Calculated properties

Mg14CoFeO16 (magnesium cobalt iron oxide) (No. 123); r2SCAN meta-GGA; T_MFA: 212 K; Curie–Weiss temperature: -191 K; magnon band width: 32 meV; spin-wave velocity along the fastest direction: 19 km s⁻¹
Sc6ZnAs2 (scandium zinc arsenide) (No. 189); r2SCAN meta-GGA; average Bader volume per Sc atom: 14.3 Å^3; average Bader volume per Zn atom: 33.2 Å^3; average Bader volume per As atom: 33.1 Å^3